PrSiP3 (Pna21), (100) surface, ending in 2 P over Si; r²SCAN; work function φ 4.24 eV